Simulation summary

Sc2SbSe (R-3m), -2.4% biaxial strain in the (11-20) plane by MACE-MPA-0 (machine-learned potential) → average volume per atom 22.3 Å3/atom
rhombohedral Ga3AlBSb5 (R3m) by BEEF-vdW → average volume per atom 28.2 Å3/atom
orthorhombic Sb2O2Se (Immm), 2 GPa by PET-OMAD-S (machine-learned potential) → average volume per atom 19.9 Å3/atom
orthorhombic LaMn2SiN (Cmcm) by DFT-PBEsol → average volume per atom 14.4 Å3/atom
cubic Zn2Gd (Fd-3m), uniaxial strain ε = +2% along [110] by DFT-PBEsol → average volume per atom 18.7 Å3/atom
monoclinic La4IrRh3Au2 (Cm), uniaxial strain ε = +1.5% along [100] by SevenNet-0 (machine-learned potential) → average volume per atom 24.1 Å3/atom
orthorhombic Ca4Pd3Zn (Pmm2) by AM05 → average volume per atom 23.2 Å3/atom
orthorhombic LiAgIn2Se4 (Ama2) by SevenNet-0 (machine-learned potential) → average volume per atom 28.2 Å3/atom